DFT results

transition-state theory on HSE06-D3(BJ)//r2SCAN+rVV10 gives the reaction MoCl5 → MoCl4* + Cl* at a full inhibitor layer of ethanethiol (bound by EtSH + OH* → C2H5S* + H2O; 4.5 per nm²) on amorphous Al2O3 film surface with an areal OH density of 7.2/nm² (at a gas pressure of 10 Pa, in a 1.11 nm² simulation cell) (remark: not checked against measurements; from a constrained structure, not a true saddle; one patch of a glass that a learned potential made; the slab has a lower form; with estimated vibrations) a log10 of the forward rate constant from the adsorbed state (s⁻¹) at 400 °C of -3.1.
transition-state theory on optB88-vdW//r2SCAN+rVV10 predicts that the reaction [C2H5O]* + HfCl4 → Cl* + [C2H5O]HfCl3 at a full inhibitor layer of ethanol (bound by EtOH → C2H5O* + ½ H2; 6.7 per nm²) on bare (100) face of TiN (at a gas pressure of 10 Pa, in a 1.78 nm² simulation cell) (remark: not checked against measurements; from a constrained structure, not a true saddle; the constraint may raise the top; with estimated vibrations) has a log10 of the forward rate constant from the adsorbed state (s⁻¹) at 250 °C of -5.5.
transition-state theory on rev-vdW-DF2//r2SCAN+rVV10 gives the reaction O-H* + Ru(EtCp)(dmpd) → O-Ru(EtCp)* + Hdmpd (Ru(EtCp)(dmpd) = (2,4-dimethylpentadienyl)(ethylcyclopentadienyl)ruthenium) at a full inhibitor layer of butylphosphonic acid (bound by BuPO3H2 + OH* → PC4H10O3* + H2O; 3.4 per nm²), less one molecule per cell, on amorphous SiO2 with 4.1 OH per nm² (1.45 nm² cell, gas at 10 Pa) (remark: not checked against measurements; an unconfirmed saddle; one patch of a glass that a learned potential made; the slab has a lower form; with estimated vibrations) a log10 of the forward rate constant from the adsorbed state (s⁻¹) at 250 °C of -3.8.
transition-state theory on rev-vdW-DF2//r2SCAN+rVV10 gives the reaction Ru(tmm)(CO)3 → C7H5O3Ru* + H* (by C-H scission; Ru(tmm)(CO)3 = tricarbonyl(trimethylenemethane)ruthenium) at a full inhibitor layer of acetic acid (bound by AcOH → C2H3O2* + ½ H2; 7.4 per nm²), less one molecule per cell, on W (110), bare (at a gas pressure of 10 Pa, in a 1.48 nm² simulation cell) (remark: not checked against measurements; a lower path may exist; with estimated vibrations) a log10 of the forward rate constant from the adsorbed state (s⁻¹) at 250 °C of -17.6.
transition-state theory on optB88-vdW//r2SCAN+rVV10 predicts that the reaction O-H* + Mo(C6H6)2 → O-Mo(C6H6)(C6H6·H)* on Cu2O(100) with a bridging OH density of 5.6 nm⁻², as a model of the native oxide on Cu (at a gas pressure of 10 Pa, in a 1.43 nm² simulation cell) (remark: r2SCAN+rVV10 missed its lab check on sticking probabilities; a lower path may exist; with estimated vibrations) has a log10 of the forward rate constant from the adsorbed state (s⁻¹) at 250 °C of -0.5.
transition-state theory on rev-vdW-DF2//r2SCAN+rVV10 predicts that the reaction Ru(tmm)(CO)3 → C7H5O3Ru* + H* (by C-H scission; Ru(tmm)(CO)3 = tricarbonyl(trimethylenemethane)ruthenium) at a full inhibitor layer of acetylacetone (enol) (bound by Hacac → C5H7O2* + ½ H2; 2.5 per nm²) on Ru (0001), bare (at a gas pressure of 10 Pa, in a 1.57 nm² simulation cell) (remark: not checked against measurements; with estimated vibrations) has a log10 of the forward rate constant from the adsorbed state (s⁻¹) at 250 °C of -4.4.
transition-state theory on HSE06-D3(BJ)//r2SCAN+rVV10 predicts that the reaction [C5H7O2]* + Ru(dmpd)2 → dmpd* + [C5H7O2]Ru(dmpd) (Ru(dmpd)2 = bis(2,4-dimethylpentadienyl)ruthenium) at a full inhibitor layer of acetylacetone (enol) (bound by Hacac + NH2* → C5H7O2* + NH3; 3.4 per nm²), less one molecule per cell, on amorphous Si3N4 with 4.3 NH2 and 4.3 NH per nm² (1.16 nm² cell, gas at 10 Pa) (remark: not checked against measurements; from a constrained structure, not a true saddle; its edge-sharing tetrahedra may be unusually reactive; one patch of a glass that a learned potential made; the slab has a lower form; with estimated vibrations) has a log10 of the forward rate constant from the adsorbed state (s⁻¹) at 250 °C of -59.0.
transition-state theory on rev-vdW-DF2//r2SCAN+rVV10 gives the reaction [C2H3O2]* + Ru(tmm)(CO)3 → [C2H3O2]Ru(tmm)(CO)2* + CO (Ru(tmm)(CO)3 = tricarbonyl(trimethylenemethane)ruthenium) at a full inhibitor layer of acetic acid (bound by AcOH + OH* → C2H3O2* + H2O; 3.9 per nm²) on amorphous Ta2O5 film surface with an areal OH density of 4.7/nm² (at a gas pressure of 10 Pa, in a 1.27 nm² simulation cell) (remark: not checked against measurements; from a constrained structure, not a true saddle; one patch of a glass that a learned potential made; the slab has a lower form; with estimated vibrations) a log10 of the forward rate constant from the adsorbed state (s⁻¹) at 250 °C of -4.4.
transition-state theory on ωB97M-V//r2SCAN+rVV10 gives the reaction Hf(NEtMe)4 → HfC12H32N4(H)* (in which the surface's O-H bond parts, with what it took from the surface in brackets; Hf(NEtMe)4 = tetrakis(ethylmethylamido)hafnium) at a full inhibitor layer of acetylacetone (enol) (bound by Hacac + OH* → C5H7O2* + H2O; 3.3 per nm²), less one molecule per cell, on amorphous HfO2 film surface with an areal OH density of 6.7/nm² (at a gas pressure of 10 Pa, in a 1.19 nm² simulation cell) (remark: not checked against measurements; crowded by its periodic images; one patch of a glass that a learned potential made; with estimated vibrations) a log10 of the forward rate constant from the adsorbed state (s⁻¹) at 250 °C of -0.9.